Task: estimate the RPBE//rev-vdW-DF2 result for atomic H adsorbed on Mo(110) precovered with 1.1 PhEt per nm² (1.75 nm² cell, PhEt: ethylbenzene) (remark: the same calculation in rev-vdW-DF2 missed its lab check on clean surfaces; the clean surface's cell may differ in width).
Answer: ΔE_ads relative to the clean surface (positive = weaker adsorption) -0.01 eV